{"formula": "Ag cluster with 6 atoms on Ta(110)", "case": "lowest-energy structure found, unreacted with the surface", "xc": "r²SCAN+rVV10", "remark": "this method missed its lab check", "energy gain per atom on clustering of isolated adatoms (positive if clustering is favourable) [eV]": 0.01, "E_(N−1) + E1 − EN (adsorbed clusters and isolated adatom) [eV]": -0.07, "energy per atom above the bulk-metal reference [eV]": -0.30, "binding energy per atom relative to free atoms (positive = bound) [eV]": 3.47, "fragmentation energy into adsorbed clusters of 4 and 2 atoms [eV]": -0.03, "fragmentation energy into adsorbed clusters of 3 and 3 atoms [eV]": -0.02}
{"formula": "surface step CH3C(O)NCH* + O* → CH3C(O)NC* + OH* on the (0001) face of ruthenium", "xc": "r²SCAN+rVV10//rev-vdW-DF2", "remark": "the same calculation in rev-vdW-DF2 missed its lab check", "activation energy relative to the separately adsorbed reactants [eV]": 1.82}
{"formula": "dissociative electron ionisation of isolated Rh(OH)2 (products: Rh(OH), OH⁺, 2 e⁻)", "xc": "PBE0-D3(BJ)//ωB97X-D3(BJ)", "remark": "not checked against measurements", "thermodynamic energy threshold E_thr at 0 K [eV]": 16.26}
{"formula": "bare Mo(110)", "case": "etch step CH3F(g) → CH3 (on 3 Mo) + F (on 3 Mo) (CH3F breaking its C-F bond), 1.12 nm² cell", "xc": "r²SCAN+rVV10", "remark": "not checked against measurements; its electronic state is in doubt", "reactant adsorption energy before reaction (negative means binding) [eV]": -0.46}
{"formula": "a-HfO2 functionalized with OH at 6.7 groups/nm²", "case": "surface O atom (bonded to H and Hf, and to Hf of the adsorbate; level with the adsorbate-free surface's top heavy atom; one of 2 alike) beside intact adsorbed HfBr4, adsorbed at a surface density of 0.84 × 10¹⁴ per cm²", "xc": "r²SCAN ΔSCF on r²SCAN+rVV10 geometries", "remark": "its lab check passed, but had no case like this; one small patch, and a learned potential made the glass", "BE(O 1s) relative to E_vac of the surface prior to adsorption (single-line experimental calibration) [eV]": 536.52, "O 1s core-level shift with respect to the substrate line [eV]": 2.18, "O 1s CLS in the initial-state approximation, relative to the substrate peak [eV]": 1.12, "core-hole screening contribution to the O 1s BE shift relative to the substrate signal [eV]": 1.06}
{"formula": "amorphous InGaZnO4", "case": "O atom (bonded to 2 In, 1 Ga and 1 Zn; 2.76 Å from the defect) at an O vacancy holding one H (charge +1; as H on metal; the missing O was bonded to 2 Ga and 1 Zn; nearest metals Ga at 1.8 Å, Zn at 2.0 Å, Ga at 2.8 Å, In at 2.9 Å and In at 3.4 Å)", "xc": "LAK on r²SCAN geometries", "remark": "such values missed their lab check; a learned potential made the glass; includes a lasting rearrangement of the glass; the sign means little, as η is near 1", "nuclear quadrupole coupling constant C_Q of ¹⁷O [MHz]": -2.88}
{"formula": "Ta2AlC MAX phase", "sg": "P63/mmc", "xc": "PBEsol", "remark": "not checked against measurements", "electron-phonon interaction constant lambda": 0.307, "λtr along the a axis": 0.315, "transport electron-phonon coupling constant λtr along c": 0.301, "ω_log [meV]": 21.8}
{"formula": "pristine (-111) facet of m-ZrO2", "case": "Cl atom (in Cl3Hf; bonded to Hf, and to Zr of the surface; Cl-Hf 2.52 Å, Cl-surface Zr 2.73 Å) of the adsorbed product of the step HfCl4 → HfCl3* + Cl*, adsorbed at a surface density of 0.75 × 10¹⁴ per cm²", "xc": "PBEsol ΔSCF on r²SCAN+rVV10 geometries", "remark": "its lab check passed, but had no case like this; the product may have lower forms", "BE(Cl 2p3/2) relative to E_vac of the surface prior to adsorption (single-line experimental calibration) [eV]": 203.78}
{"formula": "isolated system of one neutral lithium atom and one neutral beryllium atom", "case": "lowest-energy electronic state found", "xc": "scalar-relativistic r²SCAN", "HOMO energy at 2 Å [eV]": -2.99, "HOMO energy at 2.2 Å [eV]": -3.07}
{"formula": "gaseous ZrCp(NMe2)3", "case": "name: (cyclopentadienyl)tris(dimethylamido)zirconium", "xc": "binary-encounter-Bethe (BEB) theory on Hartree-Fock orbitals with an ωB97M-V threshold", "remark": "not checked against measurements; Hartree-Fock's electronic state may differ from DFT's", "maximum total electron-impact ionization cross section [Å²]": 38.4, "electron energy at the ionization cross section maximum [eV]": 75}
{"formula": "amorphous In-Ga-Zn-O (In:Ga:Zn = 1:3:6)", "case": "O vacancy (charge +1; the missing O was bonded to 1 Ga and 2 Zn; nearest metals Zn at 1.7 Å, Ga at 1.7 Å, Zn at 2.3 Å, Zn at 2.6 Å and Ga at 3.3 Å)", "xc": "HSE06", "remark": "not checked against measurements; a learned potential made the glass", "energy relative to the average of the states with one more and one fewer electron (positive means this form is never stable) [eV]": 1.62}
{"formula": "methyl-terminated amorphous SiO2 with residual OH (2.8 Si-CH3 and 1.4 OH per nm²), a model of SiOCH", "case": "reaction O-H* + Ru(EtCp)(dmpd) → O-Ru(EtCp)* + Hdmpd (Ru(EtCp)(dmpd) = (2,4-dimethylpentadienyl)(ethylcyclopentadienyl)ruthenium) at a full inhibitor layer of (dimethylamino)trimethylsilane (bound by SiMe3(NMe2) + H* → SiC3H9* + C2H7N; 0.7 per nm²), 1.45 nm² slab cell, gas phase at 10 Pa", "xc": "transition-state theory on optB88-vdW//r²SCAN+rVV10", "remark": "not checked against measurements; from a constrained structure, not a true saddle; one patch of a glass that a learned potential made; the slab may have a lower form; the top may be a constrained point on the way into the layer; with estimated vibrations", "Arrhenius activation energy of the reaction from the adsorbed state at 250 °C [eV]": 1.62, "log k (base 10, k in s⁻¹) for the surface reaction from the adsorbed state at 250 °C": -1.9, "log10 of the reverse rate constant in s⁻¹ at 250 °C": 4.0, "log10 of the reactive sticking probability at 250 °C": -13.5}